Q: What does dielectric-dependent range-separated hybrid r2SCAN give for Ni adatom on freestanding monolayer 1T-ZrS2?
A: The maximum stable charge state is 2 e and the minimum stable defect charge q_min is -1 e.

Q: What does r2SCAN+rVV10 give for the reaction [C4H9S]* + W(CO)6 → [C4H9S]W(CO)5* + CO at a full inhibitor layer of butanethiol (bound by BuSH → C4H9S* + ½ H2; 5.6 per nm²), less one molecule per cell, on clean TiN(100) (1.78 nm² surface unit cell) (remark: not checked against measurements; other bonds change too; the reference layer relaxed to a lower form)?
A: The ΔE, separated reactants → adsorbed products is 1.69 eV.